{"compound": "Ba3LaSn2O9", "space_group": "P-3m1", "system": "point defect Ga_Sn, substitution level 1/4", "method": "r2SCAN+SOC", "energy of substitution [eV]": 1.87}
{"compound": "tetragonal SrTiO3", "system": "point defect Au_Ti, substitution level 1/8", "method": "GAM", "energy of substitution [eV]": 10.22}
{"compound": "scandium carbide (Sc4C3)", "space_group": "I-43d", "system": "sodium atom occupying a scandium lattice site, substituted fraction x = 1/16", "method": "r2SCAN+rVV10", "remark": "doubtful: it includes the strain energy of another functional's geometry", "energy of substitution [eV]": 4.30}
{"compound": "wurtzite-stannite Cu2HgSiSe4", "system": "point defect Fe_Si, substitution level 1/4", "method": "SCAN+rVV10", "remark": "doubtful: it includes the strain energy of another functional's geometry", "energy of substitution [eV]": 0.65}
{"compound": "Mn6CN2", "space_group": "P-31m", "system": "S substituting for N, 1 in 6", "method": "MACE-MPA-0 (machine-learned potential)", "energy of substitution [eV]": 1.47}
{"compound": "GeTiTe3", "system": "point defect I_Te in a sheet, substitution level 1/24", "method": "optB86b-vdW", "remark": "doubtful: it includes the strain energy of another functional's geometry", "energy of substitution [eV]": -0.83}
{"compound": "ScGe2BiSe5", "space_group": "P3m1", "system": "point defect Li_Ge (site 2 of 2), substitution level 1/8", "method": "LDA", "remark": "doubtful: it includes the strain energy of another functional's geometry", "energy of substitution [eV]": -1.57}
{"compound": "ordered MoS1.5Te0.5", "space_group": "Pmm2", "system": "point defect Bi_Mo (site 4 of 4), substitution level 1/8", "method": "HSE06", "remark": "doubtful: it includes the strain energy of another functional's geometry", "energy of substitution [eV]": 5.82}
{"compound": "HfTi2VN4", "space_group": "P4mm", "system": "point defect Zr_Ti (site 1 of 2), substitution level 1/8", "method": "r²SCAN", "energy of substitution [eV]": 0.36}
{"compound": "β′-MoO3", "system": "point defect Cu_Mo (site 2 of 2), substitution level 1/8", "method": "HSE06", "remark": "doubtful: the cell isn't fully relaxed", "energy of substitution [eV]": 11.12}
{"compound": "CdGeP2 chalcopyrite", "system": "point defect Si_P, substitution level 1/16", "method": "PBEsol", "energy of substitution [eV]": 1.37}
{"compound": "MoRh3Al2", "space_group": "P4/mmm", "system": "point defect Ni_Rh (13-fold site), substitution level 1/12", "method": "r2SCAN+rVV10", "energy of substitution [eV]": 0.86}
{"compound": "AlB2-type TiB2", "space_group": "P6/mmm", "system": "point defect Ge_Ti, substitution level 1/8", "method": "r2SCAN+rVV10", "energy of substitution [eV]": 7.60}
{"compound": "Y3IrPd2Al3", "space_group": "P31m", "system": "Pt substituting for Pd, 1 in 6", "method": "HSE06", "remark": "doubtful: it includes the strain energy of another functional's geometry", "energy of substitution [eV]": -0.80}
{"compound": "BaMnGa2Ge", "space_group": "P2/m", "system": "point defect Cd_Ga, substitution level 1/12", "method": "PBEsol", "energy of substitution [eV]": 0.65}
{"compound": "Mg2CuGaSe4", "space_group": "I-42m", "system": "point defect Cl_Se, substitution level 1/20", "method": "PBEsol", "energy of substitution [eV]": 0.38}
{"compound": "V6MnCo", "space_group": "P4/mmm", "system": "Ga substituting for Co, 1 in 4", "method": "PBEsol", "energy of substitution [eV]": 0.53}
{"compound": "B2 MnPd", "space_group": "Pm-3m", "system": "point defect Si_Pd, substitution level 1/16", "method": "r²SCAN", "energy of substitution [eV]": 1.10}
{"compound": "ordered Mg0.25Zn0.75La", "space_group": "Pmmm", "system": "point defect Sr_La (next to 6 La, 2 Mg and 6 Zn), substitution level 1/16", "method": "vdW-DF3-opt1", "remark": "doubtful: it includes the strain energy of another functional's geometry", "energy of substitution [eV]": 0.27}
{"compound": "In2AlN2As", "space_group": "Imm2", "system": "Sn substituting for In, 1 in 10", "method": "r²SCAN", "energy of substitution [eV]": 1.14}
{"compound": "AgCuIn4", "space_group": "Cccm", "system": "point defect Li_Cu, substitution level 1/6", "method": "PBEsol", "energy of substitution [eV]": -0.57}
{"compound": "ZnAl2O4 spinel", "system": "point defect Ru_Al, substitution level 1/8", "method": "r²SCAN", "energy of substitution [eV]": 6.51}
{"compound": "KAgCO3", "space_group": "Ibca", "system": "point defect S_O (4-fold site), substitution level 1/12", "method": "r²SCAN", "energy of substitution [eV]": 2.30}
{"compound": "HfMoSi", "space_group": "P31m", "system": "point defect W_Mo, substitution level 1/9", "method": "MS-PBEl", "remark": "doubtful: it includes the strain energy of another functional's geometry", "energy of substitution [eV]": 0.33}